Simulation summary

Within PBEsol, Ni2AuIn (Pm-3m, no. 221) is found to have an electronic DOS in a window of about ±0.4 eV centered on the Fermi energy of 0.617 states/eV per atom and a total energy with respect to the Fm-3m-ordered phase of 41.47 meV per atom.
Ir2Pb (Pnma, no. 62) was studied in r2SCAN, where its electronic DOS in a window of about ±0.4 eV centered on the Fermi energy equals 0.629 states/eV per atom, its Voigt–Reuss–Hill shear modulus equals 49.00 GPa, its Young's modulus (Voigt–Reuss–Hill average) equals 134.3 GPa, its ν_VRH equals 0.370, its longitudinal acoustic velocity (polycrystalline average) equals 3.535 km s⁻¹ and its polycrystalline shear wave velocity equals 1.606 km s⁻¹.
Within HSE06+D3(BJ), Sb3Ga3N5As (P3m1) (at 1 GPa) is found to have an electronic DOS in a window of about ±0.4 eV centered on the Fermi energy of 0.155 states/eV per atom.
Within r2SCAN, MoZrSeTe3 (P3m1, no. 156) (shear strain of +2.25% between the [11-20] and [0001] directions) is found to have an electronic DOS in a window of about ±0.4 eV centered on the Fermi energy of 0.269 states/eV per atom.
Within LDA, TiMo3S6Te2 (P3m1, no. 156) is found to have an electronic DOS in a window of about ±0.4 eV centered on the Fermi energy of 0.233 states/eV per atom.
Within BEEF-vdW, Hf3C2Sb (P63/mmc, no. 194) (under biaxial strain of +1.5% in the (0001) plane) is found to have an electronic DOS in a window of about ±0.4 eV centered on the Fermi energy of 0.363 states/eV per atom, a strain-induced change in total energy of 6.948 meV per atom and an avg. in-plane stress (+ = tension) of 4.625 GPa.
Within SCAN, MgCu2O3 (Pmmn) (+3% shear strain between [100] and [001]) is found to have an electronic DOS in a window of about ±0.4 eV centered on the Fermi energy of 0.348 states/eV per atom.
Cr3NbHf2N6 (P3m1, no. 156) was studied in r2SCAN, where its electronic DOS in a window of about ±0.4 eV centered on the Fermi energy equals 0.278 states/eV per atom, its spin polarization near the Fermi level equals 2.86 % and its largest on-site spin moment equals 2.440 Bohr magnetons.
PtCo5Al6 (Cmmm, no. 65) was studied in PBEsol, where its electronic DOS in a window of about ±0.4 eV centered on the Fermi energy equals 0.503 states/eV per atom, its spin polarization near the Fermi level equals 20.10 % and its largest on-site spin moment equals 0.316 Bohr magnetons.
Within r2SCAN+rVV10, Hf6Co4Si3Ge3 (Amm2) is found to have an electronic DOS in a window of about ±0.4 eV centered on the Fermi energy of 0.679 states/eV per atom.
Within LDA, SbAs (C2/c, no. 15) (remark: doubtful: the cells may differ in a second way, such as a distortion that only some of them made, so their differences needn't come from the stated change) is found to have an electronic DOS in a window of about ±0.4 eV centered on the Fermi energy of 0.183 states/eV per atom.
Within PBEsol, Ta2TiNb12 (I4/m, no. 87) (uniaxially strained by -2.25% along [001]) is found to have an electronic DOS in a window of about ±0.4 eV centered on the Fermi energy of 1.395 states/eV per atom, a strain-induced change in total energy of 4.583 meV per atom and a uniaxial tensile stress (negative in compression) of -3.683 GPa.